lone Ti atom on a substrate-free pristine GaSe single layer was studied in HSE06+rVV10 on r²SCAN+rVV10 geometries (remark: not checked against measurements; the highest hop lies on one face, not in the crossing; a lower state that displaces an atom of the sheet isn't counted), where its cross-layer diffusion barrier from the global-minimum site equals 1.28 eV.
isolated Ta atom on a suspended pristine 1T-TiS2 monolayer was studied in rev-vdW-DF2 on r²SCAN+rVV10 geometries (remark: not checked against measurements; a lower state that displaces an atom of the sheet isn't counted), where its cross-layer diffusion barrier from the global-minimum site equals 1.66 eV.